{"compound": "chlorinated (-111) facet of m-HfO2 carrying 9.2 Cl per square nanometre", "system": "reaction Hf* + 4 Cl* + iPrOH(g) → Hf vacancy + HfCl3(OiPr)(g) + HCl(g) at a top Hf atom (originally bonded to 4 O and 3 Cl), surface area of 1.31 nm² per cell", "method": "rev-vdW-DF2//r²SCAN+rVV10", "remark": "r2SCAN+rVV10 missed its lab check on which materials etch; includes the strain of a crowded layer; may include a rearrangement of the surface", "energy change of the overall reaction per etched atom [eV]": 0.76}
{"compound": "β-ZrF4(100)", "system": "reaction Zr* + 4 F* + 4 Si(CH3)3(OCH3)(g) → Zr vacancy + Zr(OCH3)4(g) + 4 SiF(CH3)3(g) at a top Zr atom (originally bonded to 6 F), 1.54 nm² cell", "method": "ωB97M-V//r²SCAN+rVV10", "remark": "r2SCAN+rVV10 missed its lab check on which materials etch", "energy change of the overall reaction per etched atom [eV]": 3.27}
{"compound": "bulk AlF3 crystal", "space_group": "R-3c", "system": "etch reaction AlF3(s) + 2 CO(g) → AlF3(CO)2(g)", "method": "r²SCAN+rVV10", "energy change of the overall reaction per etched atom [eV]": 2.26}
{"compound": "bulk ZnF2 crystal", "space_group": "P42/mnm", "system": "etch reaction ZnF2(s) + 2 Hhfac(g) → Zn(hfac)2(g) + 2 HF(g)", "method": "RPBE//r²SCAN+rVV10", "remark": "only r2SCAN+rVV10 has a lab check's verdict; a structure isn't fully relaxed", "energy change of the overall reaction per etched atom [eV]": 0.55}
{"compound": "bulk Al2O3", "space_group": "R-3c", "system": "etch reaction 1/2 Al2O3(s) + 3 CH3OH(g) → Al(OCH3)3(g) + 1.5 H2O(g)", "method": "RPBE//r²SCAN+rVV10", "remark": "only r2SCAN+rVV10 has a lab check's verdict", "energy change of the overall reaction per etched atom [eV]": 1.51}
{"compound": "CaF2 (111)", "system": "reaction Ca* + 2 F* + 2 SiCl4(g) → Ca vacancy + CaCl2(g) + 2 SiFCl3(g) at a top Ca atom (originally bonded to 7 F), surface area of 1.52 nm² per cell", "method": "rev-vdW-DF2//r²SCAN+rVV10", "remark": "r2SCAN+rVV10 missed its lab check on which materials etch", "energy change of the overall reaction per etched atom [eV]": 4.70}
{"compound": "β-ZrF4(100)", "system": "reaction Zr* + 4 F* + 4 NH3(g) → Zr vacancy + Zr(NH2)4(g) + 4 HF(g) at a top Zr atom (originally bonded to 6 F), 1.54 nm² cell", "method": "ωB97M-V//r²SCAN+rVV10", "remark": "r2SCAN+rVV10 missed its lab check on which materials etch", "energy change of the overall reaction per etched atom [eV]": 8.60}
{"compound": "solid copper", "space_group": "Fm-3m", "system": "etch reaction Cu(s) + 2 HCl(g) + 2 N2H4(g) → CuCl2(N2H4)2(g) + H2(g)", "method": "rev-vdW-DF2//r²SCAN+rVV10", "remark": "only r2SCAN+rVV10 has a lab check's verdict", "energy change of the overall reaction per etched atom [eV]": -0.91}
{"compound": "LaF3 (0001)", "system": "reaction La* + 3 F* + CO(g) → La vacancy + LaF3(CO)(g) at a top La atom (originally bonded to 9 F), surface area of 1.33 nm² per cell", "method": "RPBE//r²SCAN+rVV10", "remark": "not checked against measurements", "energy change of the overall reaction per etched atom [eV]": 2.80}
{"compound": "bulk ScF3", "space_group": "Pm-3m", "system": "etch reaction ScF3(s) + 2 CO(g) → ScF3(CO)2(g)", "method": "rev-vdW-DF2//r²SCAN+rVV10", "remark": "only r2SCAN+rVV10 has a lab check's verdict", "energy change of the overall reaction per etched atom [eV]": 2.24}
{"compound": "fluorinated beta-Ga2O3(010), 11.6 F/nm²", "system": "reaction Ga* + 3 F* + 3 Hhfac(g) → Ga vacancy + Ga(hfac)3(g) + 3 HF(g) at a top Ga atom (originally bonded to 3 F and 2 O), surface area of 1.37 nm² per cell", "method": "RPBE//r²SCAN+rVV10", "remark": "r2SCAN+rVV10 missed its lab check on which materials etch; the surface is metastable, as it has a lower form", "energy change of the overall reaction per etched atom [eV]": 1.84}
{"compound": "YF3 (010)", "system": "reaction Y* + 3 F* + NH3(g) → Y vacancy + YF3(NH3)(g) at a top Y atom (originally bonded to 8 F), surface area of 1.66 nm² per cell", "method": "ωB97M-V//r²SCAN+rVV10", "remark": "not checked against measurements", "energy change of the overall reaction per etched atom [eV]": 5.31}